Crystal, Space group, System, Theory, Remark, Result
"H at an interstitial site in low-density amorphous InGaZnO4, ρ = 5.24 g cm⁻³", -, "structure 3, 168 atoms per cell", HSE06 (relaxed in HSE06) + transition-state theory with r2SCAN prefactors, "a learned potential made the glass; the activation energy is too high, to judge by measurements", "log10 of the defect's diffusivity in cm²/s (at 100 °C, Fermi level at the conduction band minimum, with trapping at charge -1) -18.5; log10 of the defect's diffusivity in cm²/s (at 200 °C, Fermi level at the conduction band minimum, with trapping at charge -1) -15.2; log10 of the defect's diffusivity in cm²/s (at 300 °C, Fermi level at the conduction band minimum, with trapping at charge -1) -13.0; log10 of the defect's diffusivity in cm²/s (at 400 °C, Fermi level at the conduction band minimum, with trapping at charge -1) -11.4"
niobium metal (Nb), "Im-3m, No. 229", "migration of the Ge_Nb–V_Nb pair, path: the lowest for long-range travel", GGA-PBEsol, an unconfirmed saddle; this method missed its lab check, lowest principal value of the saddle's elastic dipole less the ground state's orientation average (positive if it expands the crystal) 0.6 eV; middle principal value of the saddle's elastic dipole less the ground state's orientation average (positive if it expands the crystal) 3.0 eV; highest principal value of the saddle's elastic dipole less the ground state's orientation average (positive if it expands the crystal) 3.0 eV
non-crystalline In–Ga–Zn oxide with [In]:[Ga]:[Zn] = 10:1:1, -, "O atom (bonded to 2 In and 1 Ga; 2.96 Å from the defect) at interstitial H (charge -1; as H on metal; nearest metals In at 1.8 Å, In at 1.8 Å, In at 3.2 Å, In at 3.3 Å and In at 3.5 Å)", HSE06 on r2SCAN geometries, such values missed their lab check; a learned potential made the glass; usually not the lowest form at this charge; includes a lasting rearrangement of the glass, quadrupole coupling C_Q of ¹⁷O 4.44 MHz
gas-phase reaction ZnHPh → ZnH + Ph, -, -, PBE0-D3(BJ), not checked against measurements, bond dissociation enthalpy at 298 K 330.2 kJ/mol; reaction entropy at 298 K and 1 bar 155 J/(mol K)
"H2O2 on an initially clean (111) surface of CoSi2, topmost layers Si-Co-Si", -, "coverage 0.91 per nm², reacted: split into OH (on Si) and OH (on Co and Si), 1 O-O bond opened", RPBE, not checked against measurements; other products may be lower, reactive adsorption energy from the gas (negative if exothermic) -4.55 eV
diamond cubic elemental silicon, -, "V_Si-C_Si pair, total spin moment of 0 μB in the 0 charge state and 1 μB in the -1 charge state", r²SCAN, the spin is unsure; may be a broken-symmetry spin state; such values missed their lab check, emission width at 0 K (electron capture at charge 0) 0.12 eV; emission width at 0 K (hole capture at charge -1) 0.11 eV
free-standing θ-Al2O3(001) slab (C2/m) with 2 cation layers, -, "indexed with a = 11.8 Å, b = 2.9 Å, c = 5.6 Å, no adsorbates", r2SCAN+rVV10, "not checked against measurements; the film left that phase as it relaxed, and what it became depends on the search", "effective coordination number in cation layer 1 (counted from the surface, mean of both faces) 3.9"
tetragonal (P42/nmc) Hf0.5Zr0.5O2 with N on 3.12% of the anion sites and compensating vacancies on 1.56% of the O sites, -, "clamped to the polar phase's (001) plane at 0% biaxial strain, in its own lowest orientation, one quasi-random Hf16Zr16O61N2 cell", LDA, the same calculation in r2SCAN+rVV10 missed its lab check; linear only in small fields, "mean static permittivity (at fixed strain) 45.6; static permittivity normal to the film (at fixed strain, with its fourfold axis in the film's plane) 61.8; lowest principal static permittivity (at fixed strain) 20.5; middle principal static permittivity (at fixed strain) 50.5; highest principal static permittivity (at fixed strain) 65.9"
the gas-phase reaction MoCp(allyl)(CO)2 + H2 → Mo(allyl)H(CO)2 + CpH, -, -, PBE0-D3(BJ), not checked against measurements; the saddle lies below the separated products; oxidative addition wasn't searched, "activation enthalpy at 298 K (one step, from separated reactants) 219.2 kJ/mol; activation entropy at 298 K and 1 bar (one step, from separated reactants) -104 J/(mol K)"
the reaction MoBr4* + Si* → MoBr3* + SiBr* on Mo(110), -, -, harmonic transition-state theory on r2SCAN+rVV10//rev-vdW-DF2, "the same calculation in rev-vdW-DF2 missed its lab check on barriers; the barrier may be far too high, as the path may not begin at the reactant's lowest pose; only an estimate, as no saddle converged; a reactant or product has no intact minimum", "log10 of the forward rate constant in s⁻¹ (200 °C, per site at unit coverages) -5.9; log10 of the forward rate constant in s⁻¹ (300 °C, per site at unit coverages) -2.6; log10 of the forward rate constant in s⁻¹ (400 °C, per site at unit coverages) -0.3"
polar orthorhombic (Pca21) Hf0.5Zr0.5O2 with Ta on 6.25% of the cation sites and N on 3.12% of the anion sites, -, "stress-free, one quasi-random Hf15Zr15Ta2O62N2 cell", r2SCAN+rVV10, -, effective coordination number of Ta 6.5; mean bond length of Ta 2.060 Å; effective coordination number of Hf 6.8; mean bond length of Hf 2.133 Å; effective coordination number of Zr 6.7; mean bond length of Zr 2.147 Å
amorphous In-Ga-Zn oxide (In:Ga:Zn = 1:2:1), -, "O atom (bonded to 1 In and 2 Ga; 3.54 Å from the defect) at an O vacancy holding one H (charge -1; as H on metal; the missing O was bonded to 1 Ga and 3 Zn; nearest metals Zn at 1.7 Å, Zn at 1.8 Å, Zn at 2.3 Å, Ga at 2.8 Å and In at 3.5 Å)", r²SCAN, "such values missed their lab check; a learned potential made the glass; metals trap two of the electrons, and in HSE06 such forms are almost never as stable as charge +1", quadrupole coupling C_Q of ¹⁷O 5.81 MHz; field-gradient asymmetry η 0.34
single Ru adatom on a 3% biaxially stretched Ru(0001) surface, -, -, r2SCAN+rVV10, not checked against measurements, hopping diffusion barrier in the easiest direction 0.567 eV
"bare α-quartz SiO2(0001), closed by siloxane bridges", -, "recoil ejection of O from the surface, kick 50° from the outward normal at a random open azimuth to the O atom, which has 2 O-Si bonds to the surface and is outermost, 1.44 nm² cell at 0 K", HSE06 on r2SCAN geometries, not checked against measurements, frozen-atom removal energy (to take neutral O far away with every atom frozen) 8.78 eV
aqueous cleavage of the Si-O bond of Si(OH)2-O in the ring Si(OH)2O(SiH2O)2 (a cluster model of strained SiO2) by HF with H3O⁺, -, "associative mechanism, 3 additional explicit waters, preformed etchant complex at 1 mol/L", ωB97M-V/C-PCM//B3LYP-D4, this method missed its lab check, "Gibbs energy of the reactant complex relative to the separated reactants (25 °C) 34.4 kJ/mol; Gibbs energy of the first transition state relative to the separated reactants (Si-F forms and H transfer, 25 °C) 75.3 kJ/mol; Gibbs energy of the first intermediate relative to the separated reactants (adduct, 25 °C) 60.4 kJ/mol; Gibbs energy of the second transition state relative to the separated reactants (H transfer, 25 °C) 62.5 kJ/mol; Gibbs energy of the second intermediate relative to the separated reactants (adduct, 25 °C) 40.6 kJ/mol; Gibbs energy of the product complex relative to the separated reactants (25 °C) -3.5 kJ/mol"
otherwise H-covered Ge(001)-2×1, -, "reaction SiH2Cl2(g) → SiH2Cl* + Cl* (dissociative adsorption; SiH2Cl goes to the Ge atom and Cl to the Si atom) at the two atoms of one dimer (bare Ge and bare Si), 2.56 nm² cell", transition-state theory on HSE06-D3(BJ)//r2SCAN+rVV10, r2SCAN+rVV10 missed its lab check on barriers; a barrierless path may exist, "log10 of the rate of crossing the barrier in s⁻¹ (from the gas at 1 Torr, per free site, 300 °C) 3.8; log10 of the rate of crossing the barrier in s⁻¹ (from the gas at 1 Torr, per free site, 400 °C) 3.4; log10 of the rate of crossing the barrier in s⁻¹ (from the gas at 1 Torr, per free site, 500 °C) 3.2; log10 of the rate constant of crossing the barrier in s⁻¹ (from the adsorbed state, 300 °C) 10.8; log10 of the rate constant of crossing the barrier in s⁻¹ (from the adsorbed state, 400 °C) 10.9; log10 of the rate constant of crossing the barrier in s⁻¹ (from the adsorbed state, 500 °C) 11.0"